First-principles data

r²SCAN on r²SCAN+rVV10 geometries gives a free-standing (001) film of 6 cation layers cut from polar orthorhombic (Pca21) ZrO2 (polar axis c, 1×2 cell, with 2 × (OH⁻ added on the positive face and H⁺ added on the negative face), doped with 2 Sm for Zr and 1 O vacancy per 53 Å² cell, dopants in the outermost cation layer at the polarization's negative face) (remark: not checked against measurements) a solution energy (taking up bixbyite Sm2O3 and giving off monoclinic ZrO2) of -0.434 eV per Sm.